DFT results

According to HSE06@PBE, a 2D sheet of monoclinic ordered GaTe0.25Se0.75 (P2/m) (number of layers: 2) has a computed Eg^dir of 2.067 eV. According to PBE0, Si2SnC (P31m) has a computed electronic band gap of 1.50 eV.